Computed values

α-cristobalite SiO2(101) surface with 4.9 single silanol groups per nm², band of the Si-O stretch of OH bonded to Si (one mode per cell) at the reacting site after the step O-H* + Hf(OEt)4 → O-Hf(OEt)3* + EtOH, 1.6 nm² surface cell; DFT-PBEsol (remark: the product may have lower forms); mean bond length ⟨r⟩ of the stretching bonds 1.621 Å
a-ZrO2, reaction Zr-O + H2S → Zr-SH + H-O of one molecule with one Zr-O bond, for one representative 2.18 Å Zr–O bond, attacked Zr coordinated by 7 O, leaving O by 3 Zr, at 102° and 103° to the breaking bond; r2SCAN+rVV10 (remark: a learned potential made the glass); calculated band gap Eg at Γ of the pristine host (no molecule present) 4.07 eV; calculated supercell band gap at Γ with the unreacted molecule nearby 3.78 eV
surface reaction CH3N_ads → CH2N_ads + H_ads on CoSi2(110), Co/Si termination; harmonic transition-state theory on r2SCAN+rVV10//rev-vdW-DF2 (remark: the same calculation in rev-vdW-DF2 missed its lab check on barriers); log10(kf/s⁻¹) at 200 °C -0.1; log10(kf/s⁻¹) at 300 °C 2.0; log10(kf/s⁻¹) at 400 °C 3.5; log10 of the site-normalized backward rate constant in s⁻¹ at unit coverages, 300 °C 7.6
interstitial Cl in amorphous In-Ga-Zn oxide (In:Ga:Zn = 2:1:1), at a site where it rests at charge -1 as a chloride ion, with Cl bonded to Zn at 2.30 Å, In at 2.74 Å, In at 2.85 Å, Fermi level at the conduction band minimum, against ½Cl2; DFT-r2SCAN (remark: a learned potential made the glass; not checked against measurements; one site in one model; includes a lasting rearrangement of the glass); formation energy at charge -1 -1.61 eV
bilayer of GaSe-type Ga2SSe (S-Ga-Ga-Se from the bottom) sliding from AbbA BccB to AbbA CaaC stacking, stacking listed bottom to top, anions in uppercase; DFT (LDA) (remark: not checked against measurements); in-plane lattice parameter a constrained to the monolayer value 3.620 Å; change in the electrostatic potential step (top vacuum minus bottom vacuum) 48.9 mV; switchable 2D polarization (half the absolute change in out-of-plane dipole moment per unit area) 0.217 pC/m; sliding barrier (out of AbbA BccB stacking) 15.65 meV per unit cell; sliding barrier per area (out of AbbA BccB stacking) 1.379 meV/Å²; sliding barrier (out of AbbA CaaC stacking) 11.93 meV per unit cell
monoclinic HfO2 (P21/c), Lu on Hf's site next to Nb on Hf's site, charge +1, spin 1/2, about C1 symmetry, nucleus: O with 2 Hf at 2.14 to 2.16 Å and 1 Lu at 2.33 Å, with the most spin; DFT-HSE06; isotropic hyperfine parameter a for ¹⁷O -44.3 MHz; ¹⁷O dipolar hyperfine coupling T (A∥ = a_iso + 2T) -120 MHz; e²qQ/h for ¹⁷O -14.4 MHz; asymmetry parameter of the electric-field-gradient (EFG) tensor 0.27; local spin population from Voronoi analysis 0.806 electrons; local s-channel spin population (PAW-sphere projection) 0.011 electrons
V_O with added H near the a-HfO2/a-Al2O3 interface, z = 0.1 Å into amorphous Al2O3, with z = 0 at interface 1; DFT-r2SCAN (remark: one site in one model; not checked against measurements); binding energy versus interstitial H 4.6 Å into amorphous Al2O3, positive if bound, n-type limit with EF at the a-HfO2 CBM -0.15 eV
unmodified copper (110), ordered monolayer of the amine C8H19N (R-NH2 → RNH2*, R = octyl), 3.72 molecules/nm², 1 per cell; rev-vdW-DF2 (remark: not checked against measurements; a thicker slab binds a little more weakly); reaction energy per molecule relative to the uncoated surface and gas-phase molecules (negative = favorable) -1.47 eV; area-normalized reaction energy with respect to the uncoated substrate and the vapor (negative values favorable) -5.5 eV/nm²
reaction Mo(CH2CHCH2)Cp(CO)2* + O* → Mo(CH2CHCH2)Cp(CO)* + CO2* on Mo(110) precovered with 4.6 O per nm², supercell area of 1.75 nm²; optB88-vdW//rev-vdW-DF2 (remark: the same calculation in rev-vdW-DF2 missed its lab check on clean surfaces' barriers; the barrier may be too high, as the path starts above the reactants' lowest state; the clean surface's cell may differ in width); ETS(covered) − ETS(clean), both relative to the gas phase 1.34 eV
an N vacancy near the interface of Si3N4 on GaN(1-100), 4.1 Å into the amorphous Si3N4 from interface 2, at a site bonded to 3 Si; DFT-r2SCAN (remark: one site in one model; the same calculation in HSE06 missed its lab check); disproportionation energy U_eff for 2 D^q → D^(q+1) + D^(q−1), q = 0 -0.03 eV
TiO2 (P4_2/mnm), rutile-type lattice, shear plane (001), shear direction [010], with relaxation of all other stresses; DFT-r2SCAN (remark: not checked against measurements; in r2SCAN an instability sets in before the peak); engineering shear strain at peak shear stress 31.5 %
cation–anion codoped Pca2₁ ZrO2 (Y on 3.12% of cation sites, H on 1.56% of anion sites), zero stress, single Zr31YO63H SQS, homogeneous polarization switching via the tetragonal phase; DFT (LDA) (remark: not checked against measurements); polarization switching barrier 36.4 meV per formula unit; ΔE(reversed − initial), same dopant site occupancy 6.5 meV per formula unit; spontaneous polarisation along c, taken as half the switched charge 54.1 μC/cm2
RuSi (Pm-3m), dissolved Li, rich limits set by the pure elements or spontaneous vacancies, ignoring other compounds; DFT-r2SCAN (remark: this method missed its lab check; may not be converged with the cell's size; this route is in doubt); equilibrium activation energy Q for diffusion via Si vacancies in the Ru-rich limit, measured from its lowest-energy site 2.72 eV; equilibrium activation energy for diffusion by the Si vacancy mechanism, relative to its most stable site (Si-rich limit) 2.99 eV
the reaction CH3* → CH2* + H* on Al/Ru-terminated RuAl(110); optB88-vdW//rev-vdW-DF2 (remark: the same calculation in rev-vdW-DF2 missed its lab check); forward activation barrier from the adsorbed reactant 0.33 eV
amorphous indium gallium zinc oxide with an atomic ratio of In:Ga:Zn = 1:4:1, Ga atom (bonded to 4 O; 3.61 Å from the defect) at an O vacancy (charge 0; the missing O was bonded to 1 In and 3 Ga; nearest metals Ga at 1.5 Å, Ga at 2.0 Å, Ga at 2.4 Å, In at 2.5 Å and Ga at 3.2 Å); DFT-r2SCAN (remark: such values missed their lab check; a learned potential made the glass); ⁷¹Ga C_Q 27.9 MHz; EFG tensor asymmetry 0.32
amorphous indium gallium zinc oxide with an atomic ratio of In:Ga:Zn = 1:3:6, Zn atom (bonded to 4 O; 3.73 Å from the defect) (the higher in coupling of 2 such) at an O vacancy (charge 0; the missing O was bonded to 1 In, 1 Ga and 2 Zn; nearest metals Zn at 1.6 Å, Zn at 1.7 Å, In at 2.2 Å, Ga at 2.4 Å and Zn at 2.8 Å); HSE06 on r2SCAN geometries (remark: such values missed their lab check; a learned potential made the glass); ⁶⁷Zn quadrupolar coupling constant C_Q 21.5 MHz
zinc blende ZnS (F-43m), gold incorporated on the zinc sublattice; r2SCAN with HSE06 band edges + a polaron self-interaction correction (remark: such peaks were too low in GaN; this method missed its lab check on levels); emission peak energy for radiative electron capture in charge state 0 1.80 eV
gas-phase reaction Si(CH3)2(OCH3)2 + CH3OH → Si(CH3)(OCH3)3 + CH4; CCSD(T)//ωB97X-D3(BJ) (remark: the same calculation in ωB97M-V missed its lab check on activation energies); ΔH‡(298 K) relative to separated reactants on the singlet surface 165.2 kJ mol⁻¹
OsAl (Pm-3m), P migration by the interstitial mechanism; DFT-r2SCAN (remark: not checked against measurements); classical energy barrier to three-dimensional migration (no ZPE) 0.55 eV; migration energy for three-dimensional diffusion including zero-point energy 0.52 eV
dicobalt hexacarbonyl tert-butylacetylene adsorbed on bare Cu2O(111), 0.81 intact molecules per nm²; r2SCAN+rVV10 (remark: partly dissociated, with a bond stretched by over 18%; the surface is metastable, as it has a lower form; a bond of the surface opens); minimum Co-Cu distance between adsorbate Co and surface Cu 2.45 Å; minimum C-Cu distance between adsorbate C and surface Cu 1.99 Å; minimum O-Cu distance between adsorbate O and surface Cu 1.88 Å; minimum C-O distance between adsorbate C and surface O 1.36 Å; largest change in cobalt-carbon bond length on adsorption 0.940 Å; largest change in Co–Co bond distance upon adsorption 0.169 Å
polar Pca2₁ orthorhombic Hf0.5Zr0.5O2, -3% biaxially strained (101) film, disorder represented by a single Hf16Zr16O64 SQS, concerted polarization flip, polar and spacer layers exchanging roles; r2SCAN+rVV10; mean anion displacement relative to the cations 0.614 Å; effective charge per anion over the polarization reversal path -1.98 e
SiF4 adsorbed on the Si-terminated Mo5Si3(110) surface; optB88-vdW//rev-vdW-DF2 (remark: the same calculation in rev-vdW-DF2 missed its lab check); Ead (negative = bound) -0.30 eV; E_form (ref. HF(g), SiH4(g), H2(g)) -5.66 eV
BN (F-43m), vacancy of B next to interstitial H, charge 0, spin 1, about C3v symmetry, nucleus: B with 4 N at 1.56 Å, 2.89 Å from the atom with the most spin, mean of 3 alike; DFT-HSE06 (remark: in a test radical the isotropic part was over 25% off the all-electron value); smallest-magnitude principal value of the ¹¹B hyperfine tensor -0.40 MHz; principal ¹¹B hyperfine coupling constant with the second-largest absolute value -1.42 MHz; ¹¹B hyperfine tensor eigenvalue of largest magnitude -1.63 MHz; core contribution to A_iso(¹¹B) 0.12 MHz
amorphous Ga2O3, Ga atom (with a share of the trapped electrons; neighbours O at 1.88, 1.89 and 1.93 Å; nearest metal Ga at 2.45 Å; 5.11 Å from the defect) at interstitial H (charge -1; as a hydroxyl; nearest metals Ga at 2.3 Å, Ga at 2.5 Å, Ga at 2.7 Å, Ga at 2.8 Å and Ga at 3.0 Å); r2SCAN ΔSCF (remark: not checked against measurements; a learned potential made the glass; metals trap two of the electrons; includes a lasting rearrangement of the glass; without the cell's charged background, about 0.2 eV higher per unit of positive charge); Ga 2p core-level binding energy shift relative to the Ga average in the defect-free film -0.55 eV